Crystal	Space group	Theory	Formation energy from the elements [eV/atom]
GeSi2N4	Cc, #9	SevenNet-l3i5+D3(BJ) (machine-learned potential)	-0.8